First-principles data

## Ba2PtAu2 [Cmce]
r2SCAN meta-GGA results
magnetic moment per atom: 0.00 μB per atom

## Co3FeNb2O9 [P-3, trigonal]
r²SCAN+rVV10 results
maximum atomic magnetic moment μ_max: 3.54 μB
μ_0M_s: 0.07 T
energy advantage of parallel spin alignment over the best alternative arrangement: -1 meV per magnetic atom